Calculated properties

According to MS-B86bl, SrAcO2I (I4mm, #107) (remark: doubtful: it includes the strain energy of another functional's geometry) has a formation energy of -2.74 eV per atom.